rev-vdW-DF2 run on NH2NH on (CH3)3CN/Mo(321) at a precoverage of 3.0 (CH3)3CN/nm², cell cross-section 1.67 nm^2 (remark: this method missed its lab check on clean surfaces; the layer rearranges into a lower form than its reference; the search may have missed a lower arrangement of the layer; the clean surface's cell may differ in width) finished: change in adsorption energy from the clean surface (positive if weaker) = 0.33 eV
rev-vdW-DF2 run on Ru(chd)(CO)3 adsorbed on Ru(10-15) precovered with 5.9 NH per nm², 1.69 nm² cell, chd: 1,3-cyclohexadiene (remark: this method missed its lab check on clean surfaces; the layer rearranges into a higher form than its reference, and a lower one may exist; an adsorbed state may be short-lived; it may split as it lands; the search may have missed a lower arrangement of the layer; it binds differently on the clean surface) finished: change in adsorption energy from the clean surface (positive if weaker) = 1.66 eV
r2SCAN+rVV10//rev-vdW-DF2 run on SiH4 adsorbed on Si-terminated NbSi2(10-12) precovered with 7.8 CH3 per nm², 1.53 nm² cell (remark: the same calculation in rev-vdW-DF2 missed its lab check on clean surfaces; the surface itself rearranges; the layer rearranges into a higher form than its reference, and a lower one may exist; an adsorbed state may be short-lived; may include a further rebuilding of the surface) finished: change in adsorption energy from the clean surface (positive if weaker) = 0.63 eV
r2SCAN+rVV10//rev-vdW-DF2 run on Ti(N(CH3)2)3Cp adsorbed on Si-terminated C54-TiSi2(111) precovered with 4.4 I per nm², cell cross-section 1.82 nm^2 (remark: the same calculation in rev-vdW-DF2 missed its lab check on clean surfaces; it binds differently on the clean surface) finished: change in adsorption energy from the clean surface (positive if weaker) = 0.76 eV
optB88-vdW//rev-vdW-DF2 run on adsorbed CH3CHOH on the iridium (111) surface already bearing 1.9 methylcyclopentadienyl groups per square nanometer, cell cross-section 1.61 nm^2 (remark: the same calculation in rev-vdW-DF2 missed its lab check on clean surfaces; the clean surface's cell may differ in width) finished: change in adsorption energy from the clean surface (positive if weaker) = 0.09 eV
RPBE//rev-vdW-DF2 run on chd adsorbed on Rh(111) precovered with 1.3 hfac per nm², 1.57 nm² cell, chd: 1,3-cyclohexadiene, hfac: hexafluoroacetylacetonate (remark: the same calculation in rev-vdW-DF2 missed its lab check on clean surfaces; the clean surface's cell may differ in width) finished: change in adsorption energy from the clean surface (positive if weaker) = -0.04 eV
RPBE//rev-vdW-DF2 run on TiCl4 adsorbed on Al-terminated Al3Ti(110) precovered with 5.7 C2H5 per nm², 1.4 nm² cell (remark: the same calculation in rev-vdW-DF2 missed its lab check on clean surfaces; it binds differently on the clean surface) finished: change in adsorption energy from the clean surface (positive if weaker) = 1.34 eV
rev-vdW-DF2 run on adsorbed Co(CH2CHCH2)(CO)3 on CoSi(100) (mixed Co/Si termination, Cl precoverage 6.4 nm⁻²), cell cross-section 1.56 nm^2 (remark: this method missed its lab check on clean surfaces; the surface itself rearranges; the layer rearranges into a higher form than its reference, and a lower one may exist; an adsorbed state may be short-lived) finished: change in adsorption energy from the clean surface (positive if weaker) = 1.37 eV